Compound  Space group  System  Method  Remark  top zone-centre optical mode [cm-1]
Ag2MgI4  #65  -  PET-OMAD-S+D3(BJ) (machine-learned potential)  without LO-TO splitting  227
Mo12Al3Ir  #202  -  SevenNet-0 (machine-learned potential)  without LO-TO splitting  295
CaS2C2O6Br6  #148  -  SevenNet-0+D3(BJ) (machine-learned potential)  without LO-TO splitting  1167
NaIn2Cl3  #71  -  PBEsol  without LO-TO splitting  176
Au5Al  #59  -  PBEsol  without LO-TO splitting  268
P2S2Se  #71  -  PET-OMat-S (machine-learned potential)  without LO-TO splitting  342
Pd9AuSn2  #164  -  MACE-MPA-0 (machine-learned potential)  without LO-TO splitting  178
La2SiBr2  #166  -  optB88-vdW  without LO-TO splitting  280
TaZrSe2  #194  -  rev-vdW-DF2  without LO-TO splitting  285
Ga3Sc2In2N7  #139  -  PET-OMat-S (machine-learned potential)  without LO-TO splitting  703
Rh5MgAl4  #123  -  PBEsol  without LO-TO splitting  408
Ti3Co2Cu3  #189  -  MACE-MPA-0 (machine-learned potential)  without LO-TO splitting  242
Pd2CuAuZn  Cmcm  -  PBEsol  without LO-TO splitting  233
C18Cl12  #15  -  rVV10  without LO-TO splitting  1493
HfAu4  I4/m  -  PBEsol  without LO-TO splitting  142
rock-salt yttrium nitride  -  +1.6% equibiaxial strain in (110)  LDA  without LO-TO splitting  198